crystal; symmetry; method; remark; heat of formation [eV per atom]; observed
Sn3Co6Zr2Hf; Immm, #71; PBEsol; -; -0.4; -
NiPdAu2Sn8; I4/mmm; PBEsol; -; -0.2; -
Al2Cs2N2S; C2/m, #12; TM; -; -0.8; -
Sn2TiHf5; I4/mmm, #139; r²SCAN; -; -0.3; -
Sc3KCs2Te6; C2/m, #12; PBEsol; -; -1.2; -
Zn3CdGa2P2N8; P1; PET-MAD-S 1.6 (machine-learned potential); -; -0.5; -
GeSSe; P21/c, #14; SCAN; doubtful: it includes the strain energy of another functional's geometry; -0.3; -
SrCO3; P21/m, #11; PBEsol; -; -2.4; SrCO3 (Pnma): formation enthalpy = -1218.4 kJ/mol (298 K)
Na4Cs4PoTe3; I4mm, #107; PBEsol; -; -1.0; -
Nb2Ge; P-62m, #189; PBEsol; -; -0.4; -
AuSi2P3; Imm2, #44; vdW-DF-cx; -; -0.1; -
V2SiSb3; P-4m2, #115; PBEsol; -; -0.1; -
AuGa2InAs4; Pmm2, #25; MACE-MPA-0 (machine-learned potential); -; -0.1; -
Ga2Ir6YGd3; R3m, #160; PBEsol; -; -0.8; -
cubic MgO2; -; SevenNet-0 (machine-learned potential); -; -1.7; formation enthalpy = -148.9 kcal/mol (298 K)
Al3Ga2PAs4; R3m, #160; HSE06; -; -0.6; -
ZrCdNa2O4; I-4, #82; optB86b-vdW; doubtful: it includes the strain energy of another functional's geometry; -2.2; -
Zn5S4Se; Cm, #8; SevenNet-0 (machine-learned potential); -; -0.8; -
ZnMg2SeTe2; I-4m2, #119; LAK; -; -1.0; -
InZnLa2; Pmm2, #25; BLYP; doubtful: it includes the strain energy of another functional's geometry; -0.4; -
AlCoPt2; P4/mmm, #123; optB86b-vdW; -; -0.6; -
RhAgCs2Cl6; P-3m1, #164; HSE06; doubtful: it includes the strain energy of another functional's geometry; -1.4; -
AlIrO4; Cmmm, #65; PBEsol; -; -1.7; -
RhIr3; Pm-3m, #221; HSE06; -; 0.0; -